Crystal	Symmetry	Theory	Result	experiment
HfZr3O6Te2	P4mm	r2SCAN+rVV10	volume 15.3 Å³/atom	-
Cs3NiO2(O2)2	P-1	r2SCAN+U	volume 22.9 Å³/atom	-
MgVHO2	P4/mmm	r²SCAN	density 3.70 g/cm³; energy above competing phases 435 meV/atom; cohesive energy 4.58 eV/atom	-
La3FeSb6	C2/m	r²SCAN	magnetic moment 0.00 μB/atom	-
spinel Y2CdSe4	-	r2SCAN+rVV10	magnetic moment 0.00 μB/atom	-
NbSiCl8	Immm	r2SCAN+rVV10	volume 25.8 Å³/atom	-
Pr2MoO6	I41/acd	r²SCAN	density 5.97 g/cm³; energy above competing phases -69 meV/atom	-
CsCuHfSe3	Cmcm	r2SCAN+rVV10	magnetic moment 0.00 μB/atom	-
BaAgGe	R32	r²SCAN	volume 27.6 Å³/atom	-
Fe2IrTcO8	P2	r²SCAN	magnetisation 0.56 T; size of the spin polarisation at Fermi level 74 %; lead of parallel spins over the best other order 14 meV per magnetic atom	-
OsO2	C2/m	GGA-PBEsol	formation energy -0.98 eV/atom	OsO2 (P42/mnm): formation enthalpy = -70.4 kcal/mol (298 K)
Ba2Pb2Al2O7	P-3	r²SCAN	magnetic moment 0.00 μB/atom	-